Computed values

Al₂Ni₃La (space group No. 191) by r2SCAN → magnetic moment per atom 0.00 μB/atom
Al₃PtNi₂ (space group No. 164) by r2SCAN → ρ 8.58 g/cm³, energy above the convex hull of competing phases 33 meV atom⁻¹, atomisation energy per atom 5.08 eV per atom, N(EF) 0.39 per eV per atom
MgMnS2 (space group Pbcn), transition: Néel by r2SCAN fit to orders, Monte Carlo → T_N (fit to magnetic configurations) 268 K
Re₃MoHf₂ (space group No. 194) by PBE → ΔEf -0.33 eV per atom
EuBa₆S₇ (space group No. 148) by PBE → ΔEf -2.12 eV per atom
CrW₂B₅ (space group No. 38) by r2SCAN → modulus of elasticity in shear 227.3 GPa, elastic modulus 544 GPa
MnLi₂O₂ (space group No. 137), double counting: following, kelvin: 600 by PBEsol+DMFT at 600 K, paramagnetic → DMFT band gap in the paramagnetic phase 3.8 eV, largest long-lived local moment along one axis in paramagnetic DMFT 4.8 μ_B, max. local √⟨m_z²⟩ (DMFT) 4.83 μ_B
NiLiK₃Cl₆ (space group No. 166) by r2SCAN+U+rVV10 → magnetic moment per atom 0.00 μB/atom